Simulation summary

crystal	case	method	remark	gas-phase electronic contribution to ΔG‡ at 25 °C [kJ mol⁻¹]	implicit-solvent correction to the activation free energy at 25 °C [kJ mol⁻¹]	zero-point energy contribution to the Gibbs free energy of activation at 25 °C [kJ mol⁻¹]	thermal enthalpy contribution to the Gibbs free energy of activation at 25 °C [kJ mol⁻¹]	entropic contribution (−TΔS‡) to the Gibbs free energy of activation at 25 °C [kJ mol⁻¹]
aqueous oxidation of the Si-H bond of Si(OSiH3)2(SiH3)-H (a cluster model of silicon's native oxide) by H2O2 with F⁻	nonconcerted oxidation, 3 additional explicit H₂O, 1 M preformed etchant complex	ωB97M-V/SMD//B3LYP-D4	this method missed its lab check	-40.6	77.6	-5.7	-0.9	58.8
H3PO4-promoted aqueous hydrolysis of the Si-Si bond of SiH(SiH3)F-SiH3 (Si cluster model)	3 added explicit waters, c(etchant) = 1 mol/L, along the associative path	ωB97M-V/SMD//B3LYP-D4	this method missed its lab check	22.6	30.1	-3.6	-1.2	56.5
the aqueous cleavage of the Ga-As bond of Ga(OH)2(H2O)-AsH2 (a cluster model of GaAs) by HCl	3 further explicit waters, etchant at 1 mol/L, its parts already together, a path on which the metal first binds the new group	ωB97M-V/SMD//B3LYP-D4	this method missed its lab check; the metal has fewer neighbors than in many solids, so may react far more easily than its film; the metal may hold too few waters; ωB97M-V's barriers on metals are below measured ones	107.3	-23.1	-10.8	-3.7	11.5
scission of the Si-N bond of Si(OH)3-NHSiH3 (a Si3N4 model cluster) by OH⁻ in aqueous solution	microsolvated with 1 extra H2O, 1 mol·L⁻¹ etchant, associative (via adduct)	ωB97M-V/SMD//B3LYP-D4	this method missed its lab check; with so few waters the barrier may be far off; ωB97M-V's Si-N barriers are far below those from measured etch rates	34.7	12.9	-4.1	-5.5	13.4
Si–H bond of the SiGe model cluster SiH(GeH3)2–H oxidized by aqueous H2O2 in the presence of NH3	nonconcerted oxidation, 3 additional explicit H₂O, 1 M preformed etchant complex	ωB97M-V/SMD//B3LYP-D4	this method missed its lab check	79.6	-20.1	4.2	0.0	54.4
the aqueous cleavage of the Si-N bond of Si(NHSiH3)F2-NHSiH3 (a cluster model of silicon nitride) by OH⁻ with N(CH3)4⁺	3 further explicit waters, etchant at 1 mol/L, its parts already together, associative path	ωB97M-V/SMD//B3LYP-D4	this method missed its lab check; ωB97M-V's Si-N barriers are far below those from measured etch rates	75.4	-10.6	-13.0	-1.2	1.5
H3PO4-promoted aqueous-phase hydrolysis of the Si-Ge linkage in the SiH2(OH)-GeH3 cluster representing SiGe	microsolvated by 3 additional H2O, c(etchant) = 1 mol/L, direct path without an adduct	ωB97M-V/SMD//B3LYP-D4	this method missed its lab check; ωB97M-V's barriers for Ge and SiGe are far above those from measured etch rates	93.9	-50.2	4.3	-1.2	51.4
aqueous oxidation of the Ge-Ge bond of GeH3-GeH3 (a cluster model of germanium) by H2O2 with HCl	extra explicit H2O: 3, etchant: 1 M and preassociated, oxidation: single-step	ωB97M-V/SMD//B3LYP-D4	this method missed its lab check; probably too high, as this functional overestimates saddles with a long O-O bond; ωB97M-V's barriers for Ge and SiGe are far above those from measured etch rates	88.6	20.9	-3.0	2.8	43.4
aqueous cleavage of the Si-C bond of SiF3-C2H5 (a cluster model of a low-k film, as made or after a plasma) by HF2⁻	3 added explicit waters, c(etchant) = 1 mol/L, along the associative path	ωB97M-V/SMD//B3LYP-D4	this method missed its lab check	65.8	-22.1	6.4	-3.3	63.2
H3PO4-promoted hydrolysis of the Si-O linkage of SiF3-OH in water	3 added explicit waters, c(etchant) = 1 mol/L, along the associative path	ωB97M-V/SMD//B3LYP-D4	this method missed its lab check	-35.6	9.5	10.2	-3.8	60.6
aqueous-phase H3PO4 attack that cleaves the Zr–O bond of the Zr-silicate model cluster Zr(OSiH3)2(OH)-OSiH3	3 additional explicit water molecules, 1 M etchant, pathway in which the metal first binds the incoming group	ωB97M-V/SMD//B3LYP-D4	this method missed its lab check; the metal has fewer neighbors than in many solids, so may react far more easily than its film; the metal may hold too few waters; ωB97M-V's barriers on metals are below measured ones; forms with a further bridge, which can be much lower, were left out	189.6	-136.8	-1.3	-0.3	0.9
F⁻ attack on a Si(SiH3)2(OH)-GeH3 cluster representing SiGe with Si–Ge bond rupture in aqueous medium	3 added explicit waters, c(etchant) = 1 mol/L, along the associative path	ωB97M-V/SMD//B3LYP-D4	this method missed its lab check; a lower path may exist; ωB97M-V's barriers for Ge and SiGe are far above those from measured etch rates	-113.4	87.6	11.7	-3.4	63.5
aqueous cleavage of the Si-O bond of Si(C(CH3)3)(CH3)2-OSiH3 (a cluster model of a silylated oxide or low-k film) by F⁻	3 added explicit waters, c(etchant) = 1 mol/L, along the associative path	ωB97M-V/SMD//B3LYP-D4	this method missed its lab check	-49.9	77.1	15.6	-5.7	69.0
wet-etch step in which HF, with H3O⁺ present, breaks the Si-Si bond of Si(OH)F-Si on an edge of a ten-atom silicon cluster terminated by H (cluster model of the (100) Si face), in aqueous solution	1 M pre-complexed etchant, +3 explicit H2O, associative route	ωB97M-V/SMD//B3LYP-D4	this method missed its lab check	107.1	-92.8	13.1	1.3	53.1
breaking of the silicon-silicon bond in SiF3-SiH(SiH3)2 (a molecular model of silicon) by the OH⁻ ion in water	3 added explicit waters, c(etchant) = 1 mol/L, along the associative path	ωB97M-V/SMD//B3LYP-D4	this method missed its lab check	10.9	45.8	-5.9	-2.5	5.0
Zr–O bond cleavage in Zr(OH)F2-OZr(OH)3 (a cluster model of ZrO2) by HCl in aqueous solution	extra explicit H2O: 3, etchant: 1 mol/L, preassociated, pathway: metal binds incoming ligand first	ωB97M-V/SMD//B3LYP-D4	this method missed its lab check; the metal has fewer neighbors than in many solids, so may react far more easily than its film; the metal may hold too few waters; ωB97M-V's barriers on metals are below measured ones; forms with a further bridge, which can be much lower, were left out	63.8	-4.7	-5.5	0.5	-1.8
Sn–O bond cleavage in SnF3-OSn(OH)3 (a cluster model of SnO2) by H3PO4 in aqueous solution	3 additional explicit water molecules, 1 M etchant, pathway in which the metal first binds the incoming group	ωB97M-V/SMD//B3LYP-D4	this method missed its lab check; rough, as its top isn't a saddle; the metal has fewer neighbors than in many solids, so may react far more easily than its film; the metal may hold too few waters; ωB97M-V's barriers on metals are below measured ones; forms with a further bridge, which can be much lower, were left out	49.2	22.3	-1.7	-2.1	4.6
Si-Br bond cleavage in Si(SiH3)3-Br (cluster model of halogen-etched Si) by aqueous OH⁻	microsolvated by 6 additional H2O, c(etchant) = 1 mol/L, direct path without an adduct	ωB97M-V/SMD//B3LYP-D4	this method missed its lab check; rough, as its top isn't a saddle	-58.3	34.3	4.2	2.7	46.8
bond-breaking attack by aqueous HF, with H3O⁺ present, on the Sn–O bond of the Sn-silicate model cluster Sn(OH)3–OSi(OH)3	extra explicit H2O: 3, etchant: 1 mol/L, preassociated, pathway: metal binds incoming ligand first	ωB97M-V/SMD//B3LYP-D4	this method missed its lab check; the metal has fewer neighbors than in many solids, so may react far more easily than its film; the metal may hold too few waters; ωB97M-V's barriers on metals are below measured ones; forms with a further bridge, which can be much lower, were left out	87.5	-32.9	3.8	-2.5	5.9
Si(OSiH3)2F-OSiH3 + H2O Si-O bond-cleavage step in water with CH3COOH help, on a cluster model of SiO2	3 added explicit waters, c(etchant) = 1 mol/L, along the associative path	ωB97M-V/SMD//B3LYP-D4	this method missed its lab check	17.7	-15.9	-1.5	-3.7	67.9
Si–N bond cleavage in Si(OH)3-NHSiH3 (silicon nitride cluster model) via acid hydrolysis with aqueous H3O⁺	4 added explicit waters, c(etchant) = 1 mol/L, along the associative path	ωB97M-V/SMD//B3LYP-D4	this method missed its lab check; ωB97M-V's Si-N barriers are far below those from measured etch rates	-57.5	15.5	16.5	-5.6	64.5
H3PO4-aided Si-O hydrolysis step in aqueous etching of Ti silicate (cluster model SiF3-OTi(OH)3)	3 added explicit waters, c(etchant) = 1 mol/L, along the associative path	ωB97M-V/SMD//B3LYP-D4	this method missed its lab check; the metal has fewer neighbors than in many solids, so may react far more easily than its film; the metal may hold too few waters; forms with a further bridge, which can be much lower, were left out	93.6	-45.4	0.1	-4.9	10.5
the aqueous cleavage of the Si-Br bond of Si(SiH3)3-Br (a cluster model of silicon after a halogen's etch) by HF	4 further explicit waters, etchant at 1 mol/L, associative path	ωB97M-V/SMD//B3LYP-D4	this method missed its lab check; rough, as its top isn't a saddle	-27.2	-2.8	8.2	2.9	48.6
aqueous cleavage of the Si-Si bond of Si(NH2)3-SiH3 (a cluster model of silicon-rich nitride) by F⁻	3 added explicit waters, c(etchant) = 1 mol/L, along the associative path	ωB97M-V/SMD//B3LYP-D4	this method missed its lab check	-70.2	52.6	16.0	-5.9	67.0
the aqueous cleavage of the Si-O bond of Si(OH)2F-OSi(OH)3 (a cluster model of SiO2) by water	2 further explicit waters, in pure water, associative path	ωB97M-V/SMD//B3LYP-D4	this method missed its lab check	-43.2	25.1	21.6	-9.5	64.9
F⁻ attack on a TaO(OH)2-OTaO(OH)2 cluster representing Ta2O5 with Ta–O bond rupture in aqueous medium	no explicit water beyond the model, etchant concentration 1 mol·L⁻¹, initial binding of the new group at the metal	ωB97M-V/SMD//B3LYP-D4	this method missed its lab check; the metal has fewer neighbors than in many solids, so may react far more easily than its film; the metal may hold too few waters; with so few waters the barrier may be far off; ωB97M-V's barriers on metals are below measured ones; forms with a further bridge, which can be much lower, were left out	80.6	2.4	-1.4	-2.7	4.0